We ran the study of a defect in HSE06 (with r²SCAN+rVV10's lattice and size correction) on O vacancy in NbOCl2 (space group C2) and found that its HSE06-calculated depth of the deepest oxygen vacancy defect level, measured from the nearer of the VBM and CBM is 0.79 eV and its depth of the defect donor level from the conduction band edge (HSE06 hybrid functional) is 0.48 eV. We ran a hydrogen-like model (on r²SCAN's band mass) on O vacancy in LaAuO (space group P4/nmm) (remark: a hydrogen-like estimate) and found that its HSE06-calculated depth of the deepest oxygen vacancy defect level, measured from the nearer of the VBM and CBM is 0.04 eV and its depth of the defect donor level from the conduction band edge (HSE06 hybrid functional) is 0.01 eV.